First-principles data

r2SCAN meta-GGA run on α-quartz beryllium fluoride, (0001) facet, thickness t = 12.2 Å finished: average nearest-neighbor distance ⟨d_NN⟩ = 1.512 Å, height difference between the highest and lowest nuclei in the film = 11.23 Å, shortest interatomic contact = 1.401 Å
GGA-PBE run on InLa3N (space group P4/mmm), Bi-for-In substitution (Bi_In), 25% Bi doping, -1.2% biaxial strain in the (001) plane finished: density of electronic states g(E) within roughly 0.4 eV on either side of the Fermi level = 0.544 states/eV per atom
r2SCAN meta-GGA run on GaInAsP (space group Pmm2), neutral Ga antisite on the As site (Ga_As) (next to 4 Ga), 24 atoms per supercell finished: calculated widest band gap in the vicinity of the Fermi level = 0.356 eV, calculated energy separation between the highest filled and lowest empty states = 0.000 eV
GGA-PBEsol run on magnesium germanium nitride (space group P3m1) finished: unit-cell parameter a = 3.209 Å, c = 5.369 Å, density = 4.333 g/cm3, average nearest-neighbor distance ⟨d_NN⟩ = 1.875 Å; vs experiment: MgGeN2 (Pna21): density = 4.41 g/cm³ (X-ray density, X-ray powder diffraction)
GGA-PBE run on Li4BaN2 (space group I41/amd), (110) surface, 6.8 Å film finished: average nearest-neighbor distance ⟨d_NN⟩ = 2.015 Å, height difference between the highest and lowest nuclei in the film = 6.095 Å, shortest interatomic contact = 1.856 Å
GGA-PBEsol run on hafnium silicate (space group Cmmm), (010) facet, thickness t = 6.5 Å finished: calculated electronic band gap = 2.0 eV; vs experiment: bulk HfSiO4 (amorphous): band gap = 6.0 eV
optB88-vdW run on HfO2 (space group Pca21) finished: calculated widest band gap in the vicinity of the Fermi level = 4.345 eV, calculated energy separation between the highest filled and lowest empty states = 4.345 eV; vs experiment: HfO2 (monoclinic, P21/c): band gap = 5.7 eV
HSE06@PBE run on In3AlP4 (space group P3m1), (11-20) surface, 10.2 Å film finished: CBM depth below vacuum = 3.6 eV